## ordered Hf0.5Ti0.5S2 (#156), In_Ti, 1/4 substitution
r²SCAN+D3(BJ) results
substitutional energy: 3.7 eV

## tetragonal TiPbO3 (#99), Cl_O (next to 1 Ti), x_Cl = 5.56%
HSEsol results
remark: doubtful: the step to a band edge, which was taken from another method's bands, may not hold here
theoretical largest gap near E_F: 1.929 eV
theoretical energy separation between the highest filled and lowest empty states: 0.203 eV

## Ga3Te2Se (#8), nanosheet, 2-layer
LDA results
ionization potential (IP): 5.1 eV

## PtSiS (#198)
PBE results
lattice parameter along the a axis: 5.841 Å
crystal density: 8.509 g/cm3
mean distance to the closest neighbouring atom: 2.295 Å
shortest nearest-neighbor distance: 2.236 Å